DFT results

We ran PET-OMat-S (machine-learned potential) on mercury gallium telluride (I-4) and found that its B0 is 26 GPa.

When an ultrathin sheet of ordered W0.5Mo0.5Se2 (uniaxial strain of +2.25% parallel to the shortest primitive vector, no Poisson relaxation) is calculated with revPBE, the computed energy gap is 1.5 eV.

We ran r²SCAN on GaBNSb (R3m) and found that its density of states N(E) averaged over approximately EF ± 0.2 eV is 0.114 states/eV per atom.

When Au3CuSn2 (Immm) is calculated with PBE (remark: doubtful: it relaxed to a cell whose proportions differ from the given one's by over 8%), the volume is 20 Å^3/atom.

When ordered Ge1.5Si1.5N4 (C2) ((010) biaxial strain, ε = +1%) is calculated with LDA, the electron band mass is 0.37 m_0.

We ran PET-OMat-S (machine-learned potential) on NaLiH2S2 (Pccm) (remark: without LO-TO splitting) and found that its ω_max(Γ) is 2597 cm-1.

We ran LDA on BaBiO2Cl (Cmcm) (using the PbBiO2Cl cell parameters) and found that its B0 is 87 GPa.

When Li2MnSiO4 (Fmm2) is calculated with PBE0, the max. atomic spin moment ms is 4.501 μ_B.